DFT results

Fe6LiSi2Ge2 (space group #160) by PW91 → net magnetic moment μ 0.81 μB/atom
manganese ditelluride (001) (space group #205), 12.8 Å thick layer by PBE → net magnetic moment μ 1.10 μB/atom